* LiScSiO4 in Pnma, neutral O vacancy: r2SCAN meta-GGA net magnetic moment of the vacancy supercell relative to the pristine supercell 0.00 μ_B
* Cs2SiB4O9 in C2, neutral oxygen vacancy: r2SCAN meta-GGA net magnetic moment of the vacancy supercell relative to the pristine supercell 0.00 μ_B
* chalcopyrite LiInSe2 in I-42d, neutral In vacancy: r2SCAN+rVV10 net magnetic moment of the vacancy supercell relative to the pristine supercell 1 μ_B
* Cd2GeS4 in I-42m, neutral sulfur vacancy: r2SCAN meta-GGA net magnetic moment of the vacancy supercell relative to the pristine supercell 0.00 μ_B